First-principles data

Crystal, System, Method, Remark, Result
β-Si3N4 (0001) with surface densities of 6.0 nm⁻² for NH2 and 6.0 nm⁻² for NH, "surface N atom (bonded to 2 H and Si, and to Hf of the adsorbate; donating an H bond to N; 0.1 Å below the adsorbate-free surface's top heavy atom; one of 3 alike) beside the adsorbed product of the step Hf-N-H* + SiH2Cl2 → Hf-N-SiH2Cl* + HCl (earlier: HfCl4 binds at N-H and loses Cl as HCl, then NH3 replaces the grafted group's Cl with NH2, releasing HCl (three times)), adsorbate coverage of 0.67 per nm²", PBEsol ΔSCF on r²SCAN+rVV10 geometries, "its lab check passed, but had no case like this; the product may have lower forms", nitrogen 1s ionisation energy referred to the adsorbate-free surface's vacuum level after calibration against a single measured line 402.38 eV; N 1s relative binding energy (substrate line set to zero) 1.83 eV
(101)-oriented α-cristobalite SiO2 with a single-silanol surface concentration of 4.9 × 10¹⁴ cm⁻², "N atom (in C12H31MoN4; bonded to 2 C and Mo; N-C 1.45 Å, N-Mo 1.97 Å) of the adsorbed product of the step O-H* + Mo(NtBu)2(NMe2)2 → O-Mo(NtBu)(NHtBu)(NMe2)2*, adsorbate coverage of 0.61 per nm²", HSE06 ΔSCF on r²SCAN+rVV10 geometries, "its lab check passed, but had no case like this; the product may have lower forms", nitrogen 1s ionisation energy referred to the adsorbate-free surface's vacuum level after calibration against a single measured line 403.47 eV
Ru(0001) with one hcp-bound O atom per four top-layer Ru atoms (2×2 periodicity), "N atom (in C6H18N3Ti; bonded to 2 C and Ti; one of 2 alike) of the adsorbed product of the step Ti(NMe2)4 → Ti(NMe2)3* + NMe2*, adsorbate coverage of 0.99 per nm²", r²SCAN ΔSCF on r²SCAN+rVV10 geometries, "its lab check passed, but had no case like this; the product may have lower forms; the hole is probably overscreened in this small cell", "N 1s binding energy (referenced to the Fermi level, calibrated to one measured line) 397.71 eV"